Computed values

vdW-DF-C09 predicts that Ge2Hf2MoTa (space group Pmc21, #26) has a density of states within about 0.4 eV of the Fermi level of 0.294 states/eV per atom.